DFT results

| Formula | Symmetry | Method | Result |
|---|---|---|---|
| LaPd2Sn2 | C2/m | DFT (r2SCAN) | per-atom electron population of the occupied Sn(5s) states 1.4; barycentre of the filled part of the Sn 5s band referenced to the Fermi energy -7.71 eV; per-atom electron population of the occupied Sn(5p) states 2.8; barycentre of the filled part of the Sn 5p band referenced to the Fermi energy -2.81 eV |
| BaPa2O6 | P-3m1 | DFT (r2SCAN) | per-atom electron population of the occupied Ba(5p) states 5.9; DOS-weighted average of E − E_VBM over occupied Ba 5p states -9.69 eV; per-atom electron population of the occupied Pa(6d) states 1.5; DOS-weighted average of E − E_VBM over occupied Pa 6d states -2.89 eV; per-atom electron population of the occupied Pa(5f) states 1.5; DOS-weighted average of E − E_VBM over occupied Pa 5f states -1.39 eV |
| NaNpTe2O8 | P-1 | DFT (r2SCAN) | per-atom electron population of the occupied Np(6d) states 1.7; DOS-weighted average of E − E_VBM over occupied Np 6d states -3.97 eV; per-atom electron population of the occupied Np(5f) states 3.6; DOS-weighted average of E − E_VBM over occupied Np 5f states -2.55 eV; per-atom electron population of the occupied Te(5s) states 1.4; DOS-weighted average of E − E_VBM over occupied Te 5s states -8.14 eV |
| CuNiTe | F-43m | DFT (r2SCAN) | per-atom electron population of the occupied Te(5p) states 4.4; barycentre of the filled part of the Te 5p band referenced to the Fermi energy -4.76 eV |
| RbAu4Ga4 | I4/m | DFT (r2SCAN) | per-atom electron population of the occupied Ga(4p) states 2.3; barycentre of the filled part of the Ga 4p band referenced to the Fermi energy -3.91 eV |
| La2CoGeN | P21/m | DFT (r2SCAN) | per-atom electron population of the occupied La(5d) states 1.8; barycentre of the filled part of the La 5d band referenced to the Fermi energy -2.24 eV; per-atom electron population of the occupied La(4f) states 0.2; barycentre of the filled part of the La 4f band referenced to the Fermi energy -1.83 eV; per-atom electron population of the occupied Co(3d) states 7.7; barycentre of the filled part of the Co 3d band referenced to the Fermi energy -2.02 eV |
| Y4Sb3S | Cmmm | r2SCAN+rVV10 | per-atom electron population of the occupied S(3p) states 4.8; barycentre of the filled part of the S 3p band referenced to the Fermi energy -4.91 eV |
| Ge(NH2)2F2 | C2/m | r2SCAN+rVV10 | per-atom electron population of the occupied H(1s) states 0.4; DOS-weighted average of E − E_VBM over occupied H 1s states -6.13 eV; per-atom electron population of the occupied F(2p) states 5.6; DOS-weighted average of E − E_VBM over occupied F 2p states -3.28 eV |